FeCo (space group Cmmm), (100) face, film 5.6 angstroms in thickness; PBE; N(E) within ~0.2 eV of E_F 1.142 states/eV per atom; spin polarization P close to the Fermi level -64.03 %; maximum site-projected spin moment 2.812 Bohr magnetons
PtTiSi2 (space group Pmn2_1); PBEsol; N(E) within ~0.2 eV of E_F 0.365 states/eV per atom
NbSSe (space group P-3m1); PBEsol; N(E) within ~0.2 eV of E_F 0.877 states/eV per atom
MoWN2 (space group P-6m2), (11-20) face, film 5.7 angstroms in thickness; PBEsol; N(E) within ~0.2 eV of E_F 0.401 states/eV per atom